Simulation summary

[LAK on r²SCAN geometries] amorphous InGaZnO4 (cooled at 270 K/ps), In atom (bonded to 6 O; 3.70 Å from the defect) at an O vacancy holding two H (charge +2; as one H on metal and a hydroxyl; the missing O was bonded to 2 In, 1 Ga and 1 Zn; nearest metals Ga at 1.7 Å, Zn at 2.2 Å, In at 2.3 Å, In at 2.3 Å and In at 3.7 Å) (remark: such values missed their lab check, which had only other elements; a learned potential made the glass): ¹¹⁵In quadrupolar coupling constant C_Q = 189 MHz